RPBE run on Zr diffusion along the coincidence interface of Mo(001) with TiN(001), 8:9 coincidence cell, rotation angle 45°, TiN strained by -0.7% and -0.7% (remark: the same calculation in r2SCAN missed its lab check; an idealized interface) finished: energy of substitutional Zr relative to the lowest-energy Zr configuration there = 0.00 eV, energy of the Zr–vacancy pair on the Mo lattice sites above the Zr ground-state configuration there = 0.82 eV